Cu₂OF₃ (P-1)
functional: DFT (r2SCAN)
mean atomic volume: 11.0 Å³/atom

CaPaNi₂P₂ (calcium protactinium nickel phosphide) (P-3m1)
functional: DFT (r2SCAN)
magnetization M: 0.00 μB/atom

Rb₂SrBeI₆ (rubidium strontium beryllium iodide) (C2/c)
functional: DFT (r2SCAN)
mean atomic volume: 49.8 Å³/atom

intermetallic WPdAu (Pnma)
functional: DFT (r2SCAN)
calculated density: 17.27 g/cm³
E_hull (compound itself excluded from the hull): 270 meV atom⁻¹
cohesive energy (E_coh): 4.97 eV atom⁻¹
density of states at the Fermi level: 0.32 per eV per atom

Li2BaGeSe4 (I-42m)
functional: r2SCAN+rVV10 with independent particles and HSE06's gap
ε∞ (IPA): 5.36
polarization-dependent absorption edge shift: 0.16 eV
theoretical maximum solar cell efficiency for a film 500 nm thick: 2.4 %
absorption coefficient at 589 nm: 0.00 per μm

NaNb3Au2 (P4/mmm)
functional: DFT (r2SCAN)
mean atomic volume: 19.3 Å³/atom

TiNF (Imma)
functional: hybrid DFT (HSE06)
electronic part of the relative permittivity (εel): 4.92
min ω_opt(Γ): -102 cm⁻¹
wavenumber of the highest vibrational mode at the Brillouin zone center with TO–LO splitting: 876 cm⁻¹

CaBe₂P₂ (calcium beryllium phosphide) (P-3m1)
functional: r2SCAN+rVV10
mean atomic volume: 15.9 Å³/atom